Simulation summary

At the r2SCAN+rVV10 level, a tetragonal Mn<sub>4</sub>NbP<sub>2</sub>(001) slab (#136) (film thickness 3.6 Å) shows a density of states N(E) averaged over approximately E<sub>F</sub> ± 0.4 eV of 1.122 states/eV per atom.
At the HSE06 hybrid DFT level, a Ni<sub>Pt</sub> center (next to 10 Pt and 2 Sc) in cubic Pt<sub>7</sub>Sc (#225) (on 1 of 28 sublattice sites) shows a density of states N(E) averaged over approximately E<sub>F</sub> ± 0.4 eV of 0.734 states/eV per atom.
At the rev-vdW-DF2 level, a sheet of Ga2TeSe (P63mc) (3 layers) shows a CBM effective mass of 0.13 m_0.
At the r2SCAN+rVV10 level, a Ni<sub>Cu</sub> center in monoclinic CuO<sub>3</sub>Si (#11) (on 1 of 6 sublattice sites) (remark: not the ground state; doubtful: the run may have ended in a false, metastable or unconverged electronic or spin state) shows a net spin magnetisation per cell of 5 Bohr magnetons and a maximum spin magnetic moment on a single atom of 0.696 Bohr magnetons.
At the DFT (PBEsol) level, HoTlSe2 (R-3m) shows an E<sub>form</sub> of -1.3 eV atom⁻¹.
According to DFT-LDA, orthorhombic IrNb<sub>2</sub>PdSi<sub>2</sub> (#26) has a density of states N(E) averaged over approximately E<sub>F</sub> ± 0.4 eV of 0.508 states/eV per atom.
According to r2SCAN meta-GGA, a tetragonal CrZn<sub>4</sub>(110) slab (#87) (film thickness 4.2 Å) has a magnetic moment per atom of 0.7 Bohr magnetons per atom.
At the HISS level, monoclinic In<sub>3</sub>S<sub>6</sub>Sc (#11) shows a calculated band gap of 2.6 eV.
At the DFT (PBEsol) level, triclinic Cu<sub>13</sub>O<sub>26</sub>Sc<sub>11</sub>Ti<sub>2</sub> (#2) (near configuration) shows a calculated largest eigenvalue gap in the neighborhood of the Fermi level of 1.574 eV and a calculated energy gap between occupied and unoccupied states of 0.032 eV.
According to vdW-DF, a cubic BBi<sub>2</sub>Pd<sub>6</sub>(111) slab (#225) (film thickness 4.8 Å) has a work function of 4.4 eV.
According to HSE06 hybrid DFT, the (110) surface of TiMnIrGe (F-43m) (6.3 Å film) has a magnetic moment per atom of 0.7 Bohr magnetons per atom.
At the DFT (PBEsol) level, Ir substituting for Si in Ni3Si (Pm-3m) (1 in 8) shows a substitutional energy of 3.1 eV.